Crystal	Symmetry	System	Functional	Mean bond length at the Ge site for 8-fold coordination [Å]	Mean bond length at the Si site for 8-fold coordination [Å]
Pd2SiGe	P2_1/c, monoclinic	m/n superlattice, m = 2, n = 2	r2SCAN meta-GGA	2.670	2.582